We ran DFT-PBEsol on CuPt-ordered InAs₀.₅Sb₀.₅ (remark: doubtful) and found that its density of states N(E) averaged over approximately E_F ± 0.2 eV is 0.034 states/eV per atom.
When Y2ScAlN4 [R-3m] (+1% biaxial strain in the (10-10) plane) is calculated with PET-OMat-S (machine-learned potential), the mean atomic volume is 12.5 Å3/atom.
We ran PET-OMat-S+D3(BJ) (machine-learned potential) on trigonal In₅BN₆ [#157] and found that its mean atomic volume is 13.6 Å3/atom.
When monoclinic Ti₅SnC₆ [#12] (cell parameters taken from Ti₅SnN₆) is calculated with DFT-r2SCAN, the density of states N(E) averaged over approximately E_F ± 0.4 eV is 0.168 states/eV per atom.
We ran DFT-r2SCAN on orthorhombic ordered Cu₃Sn₀.₅Ge₀.₅ [#25] and found that its density of states N(E) averaged over approximately E_F ± 0.2 eV is 0.245 states/eV per atom.
We ran DFT-PBE on trigonal In₂GaAlP₄ [#156] (P3m1 ordering, 10% unlike pairs) and found that its density ρ is 3.966 g/cm³, its average nearest-neighbor distance is 2.447 Å, its cell parameter a is 4.041 Å and its c-axis length is 26.66 Å.
When monoclinic Na₂SnCAsO₇ [#11] is calculated with LAK, the density of states N(E) averaged over approximately E_F ± 0.4 eV is 0.148 states/eV per atom.
When Li4YTaO6 [C2] (+2.4% uniaxial strain along [100], other dimensions held) is calculated with DFT-PBEsol, the hole conductivity effective mass (directional harmonic mean) is 1.701 mₑ, the E(ε) − E(0) is 2.142 meV atom⁻¹ and the uniaxial stress (tension positive) is 3.262 GPa.
We ran PET-MAD-S 1.6+D3(BJ) (machine-learned potential) on CdI2-type HfS₂ and found that its mean atomic volume is 22.4 Å3/atom.
We ran DFT-r2SCAN on rhombohedral CoPdSi₄ [#166] and found that its mean atomic volume is 14.1 Å3/atom.
We ran PET-OMat-S (machine-learned potential) on tetragonal Hf₂WCrN₂ [#99] and found that its Voigt–Reuss–Hill shear modulus is 136.7 GPa, its Young's modulus E in the Hill approximation is 348.1 GPa, its elastic constant C11 is 435.4 GPa, its elastic constant C12 is 183.1 GPa, its elastic constant C13 is 159.9 GPa and its elastic constant C33 is 427.5 GPa.
We ran DFT-PBEsol on IrBi3 [Im-3] and found that its mean atomic volume is 28.3 Å3/atom.